DFT results

| Compound | Space group | expt. | Theory | Remark | Result |
|---|---|---|---|---|---|
| trigonal K₄Se₃S | P3m1, No. 156 | - | GGA-PBEsol | doubtful | average high-frequency dielectric constant 4.133; directionally averaged long-wavelength refractive index 2.033 |
| LaNbO4 | Cmc21 | LaNbO4 (C2/c): refractive index 2.087 (at 589 nm, least principal value) | r²SCAN | - | average high-frequency dielectric constant 5.007; directionally averaged long-wavelength refractive index 2.238 |
| zinc-blende CaO | - | CaO (NaCl type, Fm-3m): electronic permittivity 3.28, refractive index 1.84 (average over various wavelengths) | AM05 | - | average high-frequency dielectric constant 3.287; directionally averaged long-wavelength refractive index 1.813; extraordinary minus ordinary refractive index 0.000 |
| Cs6AgAuO2 | P-6m2 | - | EV93 | - | average high-frequency dielectric constant 4.468; directionally averaged long-wavelength refractive index 2.114 |